Simulation summary

According to r2SCAN, an In atom (bonded to 5 O and 1 H; to 6 O without the defect; 1.98 Å from the defect) at an O vacancy holding two H (charge 0; as two H on metals; the missing O was bonded to 2 In and 1 Ga; nearest metals Ga at 1.9 Å, In at 2.0 Å, In at 2.5 Å, Zn at 3.1 Å and Ga at 3.4 Å) in amorphous InGaZnO4 quenched at 3 K/ps (remark: not checked against measurements; a learned potential made the glass; with the core hole its sign may differ) has an initial-state In 1s binding energy relative to the average for indium in the defect-free film of 0.54 eV and an initial-state chemical shift of the In 1s XPS binding energy from the same atom's defect-free value of 0.40 eV.